decomposition of surface-bound CH$_3$CH to surface-bound CH$_2$CH and hydrogen adatom on Mo(111)
functional: optB88-vdW//rev-vdW-DF2
remark: not checked against measurements
reaction energy E$_{rxn}$, non-interacting separate adsorbates: -0.39 eV

bare Ru(0001), reaction HfI4 → HfI3* + I* at a full inhibitor layer of trimethoxy(propyl)silane (bound by Si(nPr)(OMe)3 → SiC6H15O3* + ½ H2; 1.9 per nm²), 1.57 nm² cell
functional: optB88-vdW//r²SCAN+rVV10
remark: not checked against measurements; other bonds change too; the inhibitors move aside, over an unknown barrier
energy change of reaction from isolated reactants to adsorbed products: -2.85 eV